crystal	case	functional	remark	result	expt.
BiSbIBr5	sheet	DFT (LDA)	doubtful: it includes the strain energy of another functional's geometry	mixing energy relative to isostructural BiSbI$_6$ and BiSbBr$_6$ sheets 1.654 meV/atom	-
aluminum antimonide	(110) face, 11.0 Å slab	DFT-r2SCAN	-	EA 4.26 eV	electron affinity 3.65 eV (single crystal, (110) face, photoelectric threshold minus gap)